Computed values

compound  space group  system  functional  remark  result
WSi<sub>2</sub>  #139  interstitial fluorine diffusion  PBEsol on rescaled r²SCAN geometries  not checked against measurements  classical energy barrier to three-dimensional migration (no ZPE) 0.48 eV; migration energy E<sub>m</sub> for three-dimensional diffusion including r2SCAN ZPE 0.46 eV
Q³ α-cristobalite SiO<sub>2</sub>(101) surface (4.9 SiOH nm⁻²)  -  band of the O-H stretch of weakly hydrogen-bonded OH bonded to Si (the higher in wavenumber of 2 such; 2 modes per cell) at the reacting site before the step O-H* + SiMe3(OMe) → O-SiMe2(OMe)* + CH4, computational cell 1.6 nm² in area  rev-vdW-DF2  not checked against measurements  IR intensity per cell from the dynamic dipole normal to the surface 5.0 km/mol
hexagonal La<sub>2</sub>O<sub>3</sub>  #164  substitutional magnesium impurity at the lanthanum site, dopant-favourable growth limit, (Δμ_Mg, Δμ_La) = (-4.85, -7.53) eV with respect to the elements  r²SCAN with HSE06 band edges  not checked against measurements  E<sub>f</sub>(q = +1, E<sub>F</sub> = E<sub>VBM</sub>) 0.88 eV; E<sub>f</sub>(q = -1, E<sub>F</sub> = E<sub>VBM</sub>) 3.27 eV; defect formation energy at mid-gap 0.63 eV
interstitial H in amorphous In-Ga-Zn oxide (In:Ga:Zn = 10:1:1)  -  177-atom sample no. 2, Fermi level at the conduction band minimum, against ½H2  DD-PBE0  a learned potential made the glass; the activation energy is too high, to judge by measurements  formation plus migration energy for long-range diffusion, from the lowest-energy site, charge state +1 0.01 eV
Sn diffusion along the coincidence interface of Cu(111) with Al-terminated α-Al2O3(0001)  -  matched at 13:4 surface cells, rotated by 13.9°, Al2O3 strained by -4.2% and -4.2%  RPBE  the same calculation in r2SCAN missed its lab check; an idealized interface; metastable, as the host can rebuild around the defect; may depend on the cell's width; the cell's two interfaces act on each other across the thin layer  Sn interstitial(cy) migration barrier along [-101] 1.46 eV; Sn interstitial(cy) migration barrier along [1-21] 1.46 eV
amorphous In-Ga mixed oxide with a molar In-to-Ga ratio of 3:1  -  In atom (bonded to 6 O; 3.57 Å from the defect) at interstitial H (charge -1; as H on metal; nearest metals Ga at 1.6 Å, In at 2.3 Å, In at 3.0 Å, Ga at 3.4 Å and In at 3.5 Å)  r²SCAN  such values missed their lab check, which had only other elements; a learned potential made the glass; usually not the lowest form at this charge; includes a lasting rearrangement of the glass  QCC C_Q for In-115 190 MHz; η<sub>Q</sub> 0.73
gaseous BMe3(PH3)  -  name: trimethyl(phosphine)boron  binary-encounter-Bethe (BEB) theory on Hartree-Fock orbitals with an ωB97M-V threshold  this method missed its lab check  maximum total electron-impact ionization cross section 16.3 Å²
bare Ta(110) slab  -  surface Ta atom (bonded to 10 Ta, and to 2 Cl of the adsorbate; 0.1 Å above the adsorbate-free surface's top heavy atom) beside reacted Si2Cl6 (split into ClSi (on Ta), 5 × Cl (on Ta) and Si (on Ta)), adsorbed at a surface density of 0.81 × 10¹⁴ per cm²  RPBE ΔSCF on r²SCAN+rVV10 geometries  its lab check passed, but had no case like this; other products may be lower  Ta 4f7/2 core-level binding energy relative to E<sub>F</sub> (calibrated against one experimental peak) 22.16 eV; Ta 4f7/2 core-level shift with respect to the substrate line 0.59 eV
θ-Al<sub>2</sub>O<sub>3</sub>  -  pair made of a substitutional magnesium impurity at the aluminum site and a substitutional magnesium impurity at the aluminum site, charge 0, spin 1, on the Al site with 6 O at a mean 1.93 Å and the Al site with 6 O at a mean 1.93 Å, about Ci symmetry, nucleus: Mg with 6 O at 1.96 to 2.13 Å, part of the defect, 2.13 Å from the atom with the most spin, mean of 2 alike  DD-PBE0 on HSE06 geometries  the isotropic part lacks core polarization  ²⁵Mg Fermi contact term a<sub>iso</sub> 0.89 MHz; anisotropic ²⁵Mg hyperfine coupling constant b (A∥ = a + 2b) -0.16 MHz
bixbyite Sc<sub>2</sub>O<sub>3</sub>  -  pair made of a missing scandium atom and a substitutional nitrogen impurity at the oxygen site, charge +4, C1 symmetry, local vibrational mode: the 5th highest of 5 found about its light atoms  r²SCAN  its lab check passed, but had no case like this  harm. freq. 746 cm-1; harmonic wavenumber after ¹⁴N → ¹⁵N isotopic substitution at the defect N atom 739 cm-1
C_Si + H near the SiO<sub>2</sub>/4H-SiC interface on the (11-20) face  -  interface 1, 6.8 Å inside the 4H-SiC  r²SCAN  one site in one model; not checked against measurements  passivation reaction energy referenced to H<sub>2</sub> molecules, with the Fermi level at midgap of 4H-SiC (negative = exothermic) 0.56 eV
bare Co(0001) slab  -  N atom (bonded to 2 H and C, and to Co of the surface) of intact adsorbed BuNH2, adsorbed at a surface density of 1.19 × 10¹⁴ per cm²  r²SCAN ΔSCF on r²SCAN+rVV10 geometries  its lab check passed, but had no case like this  N 1s core-level binding energy relative to E<sub>F</sub> (calibrated against one experimental peak) 399.62 eV
Al<sub>2</sub>O<sub>3</sub> on (110)-oriented In<sub>0.5</sub>Ga<sub>0.5</sub>As  -  O atom (bonded to 3 Al at 1.76 to 1.86 Å; 3.3 Å from the defect's centre; 1.7 Å into the amorphous Al2O3 from the interface) at a Ga dangling bond (backed by three As) with added F (charge 0; 0.6 Å into the In0.5Ga0.5As from the interface) in a stack  PBEsol ΔSCF on HSE06 geometries  atoms' shifts narrowly missed their lab check; one small model of the interface; the alloy is an ordered stand-in  ΔBE (O 1s, same atom, with defect minus without) -0.36 eV; O 1s initial-state shift referenced to the same atom without the defect -0.55 eV; core-hole screening contribution to the O 1s shift with respect to the same atom in the absence of the defect 0.19 eV
BeO in the flat-layer P6_3/mmc-type hexagonal structure (planarity imposed), 4.17% of cation sites occupied by Zn  -  stress-free, Be<sub>46</sub>Zn<sub>2</sub>O<sub>48</sub> SQS supercell, one configuration  r²SCAN+rVV10  not checked against measurements  energy relative to the wurtzite-type (B4) structure 286.1 meV per formula unit
antimonselite (Sb<sub>2</sub>Se<sub>3</sub>)  -  substitutional platinum impurity at the antimony site, 4c site, 6-fold coordinated by selenium, average site–Se distance 2.95 Å  HSE  a further charge may be stable  maximum stable charge state 3 e
C on O's site with added H near the interface of amorphous HfO2 on amorphous InGa3Zn2O8  -  0.1 Å into the amorphous HfO2 from interface 1  HSE  one site in one model; a metastable level; the glass itself may hold the carrier; the passivant doesn't stay bonded at the defect; includes a wider rearrangement of the stack; its depth differs with its charge; this method missed its lab check  E(+4/+3) − E<sub>V</sub>, with E<sub>V</sub> of amorphous InGa<sub>3</sub>Zn<sub>2</sub>O<sub>8</sub> 2.60 eV
wurtzite AlN  P63mc  Ca on Al's site next to interstitial H, net spin 0 μB at charge 0 and 1 μB at charge -1, in a metastable form at charge -1  r²SCAN  one charge is never the lowest (negative U); such values missed their lab check  Franck–Condon shift d<sub>FC</sub> in charge state 0, from the geometry of charge state -1 3.45 eV
non-crystalline In–Ga–Zn oxide with [In]:[Ga]:[Zn] = 2:1:3  -  O atom (bonded to 1 In, 1 Ga and 1 Zn; 3.04 Å from the defect) at an O vacancy holding one H (charge -1; as H on metal; the missing O was bonded to 2 In and 2 Zn; nearest metals Zn at 1.5 Å, In at 1.7 Å, Zn at 2.1 Å, In at 2.5 Å and In at 3.5 Å)  LAK on r²SCAN geometries  such values missed their lab check; a learned potential made the glass; it may ionize in a larger cell; metals trap two of the electrons, and in HSE06 such forms are almost never as stable as charge +1; the sign means little, as η is near 1  ¹⁷O quadrupolar coupling constant C_Q 4.43 MHz
non-crystalline In–Ga–Zn oxide with [In]:[Ga]:[Zn] = 5:1:3  -  In atom (bonded to 5 O; 3.27 Å from the defect) at interstitial H (charge -1; as a hydroxyl; nearest metals In at 2.3 Å, Zn at 2.5 Å, In at 2.5 Å, In at 2.7 Å and Zn at 3.0 Å)  LAK on r²SCAN geometries  such values missed their lab check, which had only other elements; a learned potential made the glass; metals trap two of the electrons, and in HSE06 such forms are almost never as stable as charge +1; includes a lasting rearrangement of the glass  QCC C_Q for In-115 -198 MHz
amorphous In-Ga-Zn oxide (In:Ga:Zn = 1:3:6)  -  O atom (bonded to 1 In, 1 Ga and 2 Zn; 3.15 Å from the defect) at an O vacancy holding two H (charge +2; as one H on metal and a hydroxyl; the missing O was bonded to 3 In and 1 Zn; nearest metals In at 2.2 Å, In at 2.4 Å, Zn at 2.5 Å, In at 3.1 Å and In at 3.2 Å)  r²SCAN  not checked against measurements; a learned potential made the glass; without the cell's charged background, about 0.2 eV higher per unit of positive charge; with the core hole its sign may differ  O 1s binding energy shift in the initial-state approximation, relative to the O mean in the pristine film 0.74 eV; initial-state chemical shift of the O 1s XPS binding energy from the same atom's defect-free value 0.59 eV
F diffusion along the coincidence interface of Rh(111) with N-terminated WC-type TaN(0001)  -  matched at 16:13 surface cells, rotated by 13.9°, TaN strained by 1.5% and 1.5%  r²SCAN  this method missed its lab check; an idealized interface; some host atoms leave their sites in the lowest form; the defect probably lies lower away from the interface  energy of F in the interstitial position above its ground-state configuration there 2.30 eV
single Al adatom on monolayer WSe<sub>2</sub> under 3% of biaxial tension  -  -  r²SCAN+rVV10  may depend on the cell and k-mesh  nearest-neighbour distance to Se at the preferred adsorption site 2.70 Å; h<sub>ad</sub> at the global-minimum site (zero at the clean surface's outermost atom) 1.79 Å; Bader charge at the preferred adsorption site 0.89 e; adatom spin moment magnitude (Hirshfeld) at the preferred adsorption site 0.01 Bohr magnetons
initially clean β-Si<sub>3</sub>N<sub>4</sub>(10-10) with 1.5 N/nm² replaced by Br (3 Br per N)  -  removal of one surface atom as SiBr4(g), periodic surface cell, 1.32 nm² in area  RPBE//r²SCAN+rVV10  not checked against measurements; a rebuilt layer, which a real surface needn't reach; an upper bound  removal energy of the most easily removed site found, with surface species providing any ligands 6.94 eV
interstitial F in amorphous InGaZnO4 (cooled at 3 K/ps)  -  charge -1, as a fluoride ion, with F bonded to Zn at 2.04 Å, In at 2.23 Å, Zn at 2.30 Å, In at 2.43 Å  r²SCAN  a learned potential made the glass  largest harmonic vibrational wavenumber with only the defect atoms free to move 415 cm-1; net Bader charge of that fluorine atom -0.82 e
hcp Ru (20-21)[1-210] symmetrical tilt grain boundary containing Ni  -  Ru-site substitution, solute areal density 4.18 nm⁻²  r²SCAN + Landauer transport  this method missed its lab check on pure metals' clean boundaries; may not be converged  increase in resistance-area product over the clean boundary 0.235 fΩ m²; specific resistance 0.701 fΩ m²; average reflection probability R 51.3 %; specific Landauer conductance (per unit area) 0.7319 ×10¹⁵ S/m²
bare iridium (111) substrate  -  gain peak (mostly the C-H stretch of CH bonded to two C and Pt) in the infrared difference spectrum (after less before, reacting groups only, field normal to the surface, 20 cm-1 line width) of the step Pt(MeCp)Me3 → Pt(MeCp)Me2* + Me*, computational cell 1.0 nm² in area  r²SCAN+rVV10  not checked against measurements; other bonds also changed, which the equation doesn't show; the product may have lower forms  integrated absorption intensity A gained per cell, as for one IR line of equal height 1.2 km/mol
aqueous oxidation of the Ge-H bond of GeH<sub>2</sub>(SiH<sub>3</sub>)-H (a SiGe cluster model) by H<sub>2</sub>O<sub>2</sub> with HCl  -  3 more explicit waters, c(etchant) = 1 mol/L, etchant preassembled, oxidation in one step  r²SCAN-D4/SMD//B3LYP-D4  this method missed its lab check; B3LYP-D4 and ωB97M-V disagree, so the saddle may be misplaced; ωB97M-V's barriers for Ge and SiGe are far above those from measured etch rates  Δ‡G at 25 °C (greatest increase from the reactants or any preceding local minimum) 75.1 kJ/mol; per-bond log10 TST rate (rate in s⁻¹) for 1 M preassociated etchant at T = 25 °C -0.4
anatase TiO<sub>2</sub> co-doped with 1 In and 1 P on Ti sites per 16 formula units  -  most stable of the configurations tested, unstressed  GGA-PBEsol  the same calculation in r2SCAN+rVV10 missed its lab check; these methods wrongly put other TiO2 phases below rutile  total energy referenced to the rutile polymorph -60.1 meV per formula unit
nitrogen-doped CdTe (F-43m) with a dopant concentration of 9.0×10²⁰ atoms/cm³ (6.25% of the tellurium replaced)  -  ordered doping with neutral centers, lattice parameters constrained to undoped r2SCAN+rVV10 values, excluding spin-orbit coupling  LAK on r²SCAN geometries  not checked against measurements  p/N<sub>A</sub> 1
V_O filled by one H in amorphous In-Ti-O, In:Ti = 5:1  -  mean over sites, Fermi level at the conduction band minimum, against ½O<sub>2</sub> and ½H<sub>2</sub>  r²SCAN  a learned potential made the glass; not checked against measurements; single trapped electrons weren't searched, and may be lower in hybrids; some of its traps are shallow in r2SCAN, and may ionise in a larger cell; at some sites another trap is over 1 eV lower  formation energy of the defect in the -1 charge state 4.95 eV
gaseous MnCp(CO)(N2)  -  name: carbonyl(cyclopentadienyl)(dinitrogen)manganese  B2GP-PLYP-D3(BJ)//ωB97X-D3(BJ)  not checked against measurements; spin-contaminated  anion vertical detachment energy 0.68 eV
wurtzite CdSe (P63mc) with I on 6.25% of the Se sites (1.1×10²¹ cm⁻³)  -  periodic array of neutral dopants, at the undoped r2SCAN+rVV10 lattice, no spin-orbit coupling  r²SCAN  not checked against measurements  host-core-aligned shift of the valence band maximum (VBM) with doping -0.044 eV; spectral weight retained by the valence band edge 89 %; fraction of the valence band edge state on iodine 0.9 %; CBM energy of the doped crystal relative to the pristine CBM, after alignment at the host cores -0.054 eV; Bloch character retained by the conduction band edge 98 %; I character at the bottom of the conduction band 1.5 %